First-principles data

Calculations on Al2In (space group C2/m) with GGA-PBEsol yield a bulk elastic modulus of 59 GPa.